Computed values

Within DFT (LDA), a bilayer of boron phosphide on MoSSe (Se-Mo-S from the bottom) in AbA Ab stacking (sites lettered from the bottom, anions in capitals, strained to a common lattice) (remark: not checked against measurements) is found to have a total energy relative to AbA Bc stacking of 40.27 meV per unit cell, a vertical distance between the nearest atomic planes of adjacent layers of 3.479 Å and a ΔV (top vacuum − bottom vacuum) of -592.4 mV.